Simulation summary

With r2SCAN+rVV10 + harmonic transition-state theory on rescaled r2SCAN geometries and vibrations, we obtain for interstitial H diffusion in Al1 C1 Ta2 (No. 194) (tunnelling ignored, direction of most rapid transport, along the (001) planes, exposed to 1 bar of H₂ gas, dilute limit assumed, formation of compounds disregarded) (remark: not checked against measurements) a log10 P (permeability in atoms/m/s, T = 100 °C) of 7.6, a log10 P (permeability in atoms/m/s, T = 400 °C) of 12.7 and a log10 P (permeability in atoms/m/s, T = 800 °C) of 15.1.